DFT results

When PbCdSn2TeSe3 (space group Pmmm) is calculated with HSE06 (remark: doubtful: it includes the strain energy of another functional's geometry), the ΔH_mix relative to PbCdSn2Se4 (Pmmm) and PbCdSn2Te4 (Pmmm) is 13.02 meV/atom. When PbCdSn2Te3Se (space group Pmmm) is calculated with PET-OMat-S (machine-learned potential) (remark: doubtful: the cell and its end members may not have kept one structure), the ΔH_mix relative to PbCdSn2Se4 (Pmmm) and PbCdSn2Te4 (Pmmm) is 9.761 meV/atom.